Computed values

The vacancy-tungsten pair (V_{In}–W_{In}) in monoclinic InGaZnO4 (indium gallium zinc oxide) (space group P2/m) (Ga and Zn ordered in rows, charge +2, spin 1, on the In site with 6 O at a mean 2.19 Å and the In site with 6 O at a mean 2.19 Å, about C2 symmetry, nucleus: In with 6 O at 2.13 to 2.21 Å, 2.19 Å from the atom with the most spin) was studied in DD-PBE0 on HSE06 geometries (remark: the isotropic part lacks core polarization), where its ¹¹⁵In isotropic hyperfine constant equals -101 MHz and its ¹¹⁵In anisotropic HF coupling A_aniso (A∥ = A_iso + 2A_aniso) equals 1.05 MHz. Bis(ethylcyclopentadienyl)ruthenium adsorbed on a full inhibitor layer of dichlorodimethylsilane (bound by SiMe2Cl2 + H* → SiC2H6Cl* + HCl; 2.6 per nm²) on a-Si3N4 surface bearing 4.3 NH2 groups and 4.3 NH groups per nm² (1.16 nm² cell) was studied in ωB97M-V//r2SCAN+rVV10 (remark: not checked against measurements; one patch of a glass that a learned potential made; the slab has a lower form), where its non-dissociative adsorption energy (negative if bound) equals -0.95 eV. Within HSE, a scandium interstitial (Sc_{i}) in diamond cubic Si (charge +1, spin 1, about C3v symmetry, nucleus: Si with 4 Si at 2.32 to 2.49 Å and 1 Sc at 2.51 Å, 2.51 Å from the atom with the most spin, mean of 3 alike) (remark: the ground state is unsure; the isotropic part lacks core polarization) is found to have a smallest-magnitude principal value of the ²⁹Si hyperfine tensor of -23.6 MHz, a middle principal silicon-29 HFC value by magnitude of -24.1 MHz and a largest-magnitude principal value of the ²⁹Si hyperfine tensor of -29.5 MHz. Within r²SCAN, wurtzite GaN co-doped with Mg (8.33% of cation sites) and Si (8.33% of cation sites) ((0001) film at 0% biaxial strain, one quasi-random Ga40Mg4Si4N48 cell, single domain) (remark: not checked against measurements) is found to have a piezoelectric coefficient e33 of 0.74 C m⁻², a piezoelectric coefficient e31 of -0.41 C m⁻², a piezoelectric coefficient e15 of -0.28 C m⁻² and a piezoelectric modulus e31,f of a laterally clamped film of -0.60 C m⁻². Within ωB97M(2)//PBE0-D3(BJ), the gas-phase reaction Zn(NHtBu)2 → Zn(NHtBu) + NHtBu (remark: not checked against measurements) is found to have a bond dissociation enthalpy at 298 K of 340.1 kJ/mol. a T-phase (P42/nmc) ZrO2 (001) film with 6 layers of metal ions and vacuum on both sides (indexed on a 3.6 × 3.6 × 5.2 Å cell, with 2 × (O replaced by 2 F) on each face per 26 Å² cell) was studied in LDA on r2SCAN+rVV10 geometries (remark: not checked against measurements; it may have no barrier to the lower form; only metastable), where its surface formation energy (mean of both faces, relative to the crystal and free HF and H2O at 0 K) equals -1.0 J/m2, its E − E_ref (ref.: bulk monoclinic P21/c with isolated HF and H2O at 0 K) equals -219.5 meV per cation, its reaction energy relative to the bare film per O replaced by 2 F, consuming HF and releasing H2O (negative if favorable) equals -2.165 eV and its absolute electrostatic potential energy difference between the vacuum regions on either side of the slab equals 0.03 eV. Within PBE0-D3(BJ)/SMD//B3LYP-D4 with no outer waters and a literature proton hydration energy, the loss of H⁺ from the neutral complex [TaF3(OH)2(H2O)] to give [TaOF3(OH)(H2O)]⁻ in water (remark: the same calculation in ωB97M-V/SMD missed its lab check; the method's mean absolute error on like measurements is 4.1 log units) is found to have a pK_a at 25 °C of 0.4. solid Ga(C5H13N3)H3 (C5H13N3 has SMILES CN(C)C(=N)N(C)C) (molecular crystal, space group P21/c, 4 formula units per primitive cell) was studied in r2SCAN+rVV10//rev-vdW-DF2 (remark: the same calculation in rev-vdW-DF2 missed its lab check on differences between like compounds), where its energy of sublimation in the static-lattice approximation equals 112.1 kJ/mol and its subl. enthalpy (298 K, ΔE_static − 2RT approximation) equals 107.2 kJ/mol. Within r2SCAN-D4//ωB97X-D3(BJ), the gas-phase dissociative ionization e⁻ + AlMe3(SMe2) → AlMe3 + Me2S⁺ + 2 e⁻ (remark: not checked against measurements) is found to have a thermochemical threshold at 0 K of 9.14 eV. Within r2SCAN+rVV10, an N atom (bonded to N and 2 Ti of the surface) of reacted NF3 (split into N (on N and Ti) and 3 × F (on Ti)) on bare TiN(100) (coverage 0.86 per nm²) (remark: other products may be lower) is found to have a N–N bond distance to the substrate surface of 1.40 Å, an adsorbate–surface N–Ti bond length of 1.99 Å and a perpendicular height above the outermost heavy atom of the adsorbate-free substrate of 1.1 Å. Within a collision-limit estimate on r2SCAN-D4//PBE0-D3(BJ), the gas-phase reaction Pd(Me-amd)2 → Pd(Me-amd) + Me-amd (Me-amd: N,N'-dimethylacetamidinato) (remark: not checked against measurements) is found to have an upper bound on log10(k∞/s⁻¹) at 200 °C of -15.7, an upper bound on log10(k∞/s⁻¹) at 300 °C of -9.1 and an upper bound on log10(k∞/s⁻¹) at 400 °C of -4.5. Within HSE06 on r2SCAN geometries, an O atom (bonded to 3 Ga; 3.47 Å from the defect) at interstitial H (charge -1; as a hydroxyl; nearest metals Ga at 2.4 Å, Ga at 2.4 Å, Zn at 2.9 Å, Ga at 2.9 Å and Ga at 3.3 Å) in amorphous GaZnO_x (Ga/Zn = 5/1) (remark: such values missed their lab check; a learned potential made the glass; metals trap two of the electrons, and in HSE06 such forms are almost never as stable as charge +1) is found to have a ¹⁷O quadrupole coupling constant (C_Q) of 6.23 MHz. Within HSE, a boron substitutional on indium (B_{In}) in zinc-blende InAs (remark: this method missed its lab check) is found to have an only stable charge state of 0.00 e. Within transition-state theory on rev-vdW-DF2//r2SCAN+rVV10, the reaction [C2H3O2]* + MoF6 → F* + [C2H3O2]MoF5* at a full inhibitor layer of acetic acid (bound by AcOH → C2H3O2* + ½ H2; 7.4 per nm²) on bare W(110) surface (1.48 nm² cell, gas at 10 Pa) (remark: not checked against measurements; each molecule is taken to wait as the bound ion; the adsorbed precursor is ionized, so this holds only at about one per cell; with estimated vibrations) is found to have an activation energy of the reaction from the adsorbed state, from the local Arrhenius slope at 400 °C of 3.56 eV and a log k (base 10, k in s⁻¹) for the surface reaction from the adsorbed state at 400 °C of -14.7. Within ωB97M(2) with measured sublimation enthalpies, the reaction 1/2 [Cu(iPr-amd)]2(g) → Cu(s) + 4/3 CH3CCH(g) + C2H2(g) + 2 HCN(g) + 23/6 H2(g) (iPr-amd: N,N'-diisopropylacetamidinate) (remark: the same calculation in ωB97M-V missed its lab check) is found to have a reaction enthalpy at 298 K of 8.90 eV. Within HSE06 on r2SCAN geometries, a Ga atom (bonded to 4 O; 3.41 Å from the defect) at an O vacancy (charge 0; the missing O was bonded to 3 In; nearest metals In at 1.8 Å, In at 2.0 Å, In at 2.6 Å, Ga at 3.4 Å and Ga at 4.0 Å) in amorphous In-Ga-Zn oxide (In:Ga:Zn = 1:2:1) (remark: such values missed their lab check; a learned potential made the glass; includes a lasting rearrangement of the glass) is found to have a ⁷¹Ga quadrupolar coupling constant C_Q of -13.8 MHz.